Calculated properties

Task: estimate the GGA-PBE result for an Al substitutional on Sn (AlSn) (site 1 of 3) in Sn3GeSi2N8 [Pm] (1 in 6) (remark: doubtful).
Answer: ΔE_sub -2.18 eV

Q: What does GGA-PBEsol give for ZrHfN2 [P4/mmm] (under +1% of biaxial strain in the (001) plane)?
A: The density of states within about 0.4 eV of the Fermi energy is 0.307 states/eV per atom.

Task: estimate the GGA-PBE result for ZnCdO2 [Pm] (remark: doubtful).
Answer: density of states within about 0.4 eV of the Fermi energy 0.029 states/eV per atom

Task: estimate the LDA result for a (100) slab of Zn2MnCa [P4/nmm] (8.1 Å film).
Answer: calculated electronic band gap 0.00 eV

Q: What does PET-OMat-S (machine-learned potential) give for a neutral Cd vacancy in CdHgSSe [P3m1] (36-atom cell, from the pure elements)?
A: The ΔEf is 3.01 eV.

Q: What does HSE give for MoSeTe [Cm]?
A: The calculated electronic band gap is 0.98 eV.

Task: estimate the GGA-PBE result for a (10-10) slab of wurtzite copper monochloride [P63mc] (16.6 Å film).
Answer: ionization energy 5.15 eV

Q: What does GGA-PBE give for a Mn substitutional on Ti (MnTi) in NbTiSiGe [Cm] (1 in 8)?
A: The ΔE_sub is 1.21 eV.

Q: What does PET-OMat-S (machine-learned potential) give for Cu9Ni [P-6m2]?
A: The Hill shear modulus is 52.40 GPa, the VRH Young's modulus is 140.7 GPa, the elastic stiffness coefficient c11 is 228.0 GPa, the elastic stiffness coefficient c12 is 126.3 GPa, the elastic stiffness coefficient c13 is 93.45 GPa and the elastic stiffness coefficient c33 is 259.4 GPa.

Q: What does PET-OMAD-S (machine-learned potential) give for a neutral S-on-Se antisite (SSe) in WTaS2Se2 [P-6m2] (24-atom cell, from the pure elements) (remark: doubtful: it includes the strain energy of another functional's geometry)?
A: The ΔEf is -0.55 eV.

Task: estimate the GGA-PBE result for a (10-10) slab of wurtzite boron nitride (4.4 Å film).
Answer: surface energy σ -0.41 J/m^2

Task: estimate the HSE result for a (100) slab of Zn2MgTe3 (about 11 Å thick ({110} on the underlying cubic axes), with Se for the outermost Te).
Answer: calculated Eg^dir 2.479 eV